First-principles data

According to DFT (r2SCAN), Os$_2$O$_5$ (#15) has an energy above hull of 0.0 meV/atom, a cohesive energy of 5.44 eV/atom, a density of 10.05 g/cm³ and a formation energy with spin-orbit coupling of -1.095 eV/atom.

According to DFT (r2SCAN), ordered BaMg$_{0.25}$Zn$_{0.75}$ (#123) has an absorption of a small sphere in water (400 to 700 nm) of 34 μm²/μm³ and an absorption of a small sphere in water (700 to 1350 nm) of 9.3 μm²/μm³.

According to DFT (r2SCAN), Al$_3$Ho$_2$Si$_2$ (#12) has a unscreened plasma energy of free electrons of 4.38 eV, a least unscreened plasma energy over polarisations of 3.93 eV, a lowest plasmon of 15.80 eV, a sunlight absorbed by an opaque piece of 41 %, a daylight through a 10 nm film of 16 % and a width of hyperbolic range of 0.00 eV.

According to DFT (r2SCAN), RhPtSrO$_6$ (#149) has an electron mass (in the ab plane) of 11 m_e.

According to DFT (r2SCAN), Ga$_2$Pd$_2$Mg (#15) has a width of hyperbolic range of 0.00 eV and a mean interband ε2 from 800 to 2500 nm of 49.

According to DFT (r2SCAN), Zn$_3$IrCa$_2$ (#166) has a reflectance (450 nm) of 51 %, a reflectance (550 nm) of 59 %, a reflectance (633 nm) of 64 % and a reflectance (650 nm) of 64 %.

At the r2SCAN+U level, NaVF3 (Pnma) shows an electrons per atom (filled shells, V 3d) of 3.4, a band centre from the valence band top (filled shells, V 3d) of -0.76 eV, an electrons per atom (filled shells, F 2p) of 5.7 and a band centre from the valence band top (filled shells, F 2p) of -6.25 eV.

At the DFT (r2SCAN) level, Rh$_9$RuTi$_2$ (#123) shows a unscreened plasma energy of free electrons of 5.26 eV, a least unscreened plasma energy over polarisations of 3.88 eV, a lowest plasmon of 9.47 eV, a plasmonic quality −ε1/ε2 at 633 nm of 0.28, a sunlight absorbed by an opaque piece of 28 % and a daylight through a 10 nm film of 9 %.

According to DFT (r2SCAN), NbZr$_5$C$_5$ (#12) has a shear modulus of 146 GPa, a Young's modulus of 357 GPa, a Poisson ratio of 0.22, a density of 6.65 g/cm³, a hydrostatic bulk modulus of 213 GPa and a universal anisotropy index of 0.04.

According to r2SCAN+rVV10, SnKCsSeS$_2$ (#12) has an energy above hull of 0.0 meV/atom, a cohesive energy of 3.46 eV/atom, a density of 3.59 g/cm³ and a formation energy with spin-orbit coupling of -1.118 eV/atom.

At the r2SCAN+rVV10 shifted to the HSE06 gap level, C$_{16}$H$_{16}$N$_2$O$_5$Zn (#2) shows a refractive index at 589 nm (at 48° from b) of 1.66, a refractive index at 589 nm (at 34° from a) of 1.72 and a refractive index at 589 nm (at 24° from c) of 1.79.

At the r2SCAN + SOC level, InSbF6 (C2/m) shows a valence spin splitting of 0.00 meV, a valence spin splitting coefficient α of 0.00 eV Å, a conduction spin splitting of 0.00 meV and a conduction spin splitting coefficient α of 0.00 eV Å.

At the DFT (r2SCAN) level, Au$_2$Dy$_5$Sb (#140) shows a mean Bader charge (Dy) of 1.33 e, a mean Bader charge (Au) of -2.25 e and a mean Bader charge (Sb) of -2.04 e.

According to r2SCAN+rVV10, LaSrTe$_2$ (#166) has a reflectance (450 nm) of 20 %, a reflectance (550 nm) of 12 %, a reflectance (633 nm) of 12 % and a reflectance (650 nm) of 12 %.

According to DFT (r2SCAN), La2Au2Zn3 (C2/m) has a formation energy of -0.6 eV per atom.

According to DFT (r2SCAN), Cu$_6$Pt$_{12}$Ni (#148) has a computed band gap of 0.0 eV.

At the DFT (r2SCAN) level, PtRhW$_2$ (#123) shows a resistivity times mean free path along worst axis of 14.5 ×10⁻¹⁶ Ω m².

At the DFT (r2SCAN) level, NbRuMgO$_6$ (#102) shows a mean Bader charge (Mg) of 1.77 e, a mean Bader charge (Ru) of 2.21 e, a mean Bader charge (Nb) of 2.89 e and a mean Bader charge (O) of -1.14 e.

According to DFT (r2SCAN), AgRhMg$_3$ (#63) has a width of hyperbolic range of 0.00 eV and a mean interband ε2 from 800 to 2500 nm of 32.

According to DFT (r2SCAN), In$_3$CuRh$_4$ (#123) has a colour CIELAB (L*) of 78, a colour CIELAB (a*) of 0.00, a colour CIELAB (b*) of 4 and a colour CIELAB (C*) of 4.

At the DFT (r2SCAN) level, Pd$_3$Se$_2$ (#15) shows a computed band gap of 0.0 eV.

At the DFT (r2SCAN) level, Ga$_2$Ir$_3$La$_5$ (#199) shows a states at the Fermi level of 1.12 per eV per atom.

At the DFT (r2SCAN) level, InPtPdLa (#160) shows a mean Bader basin volume (La) of 21.6 Å³, a mean Bader basin volume (Pd) of 22.4 Å³, a mean Bader basin volume (Pt) of 25.9 Å³ and a mean Bader basin volume (In) of 19.5 Å³.

According to DFT (r2SCAN), SrNiGe (Pnma) has a mean Bader basin volume (Sr) of 20.4 Å³, a mean Bader basin volume (Ni) of 18.3 Å³ and a mean Bader basin volume (Ge) of 28.9 Å³.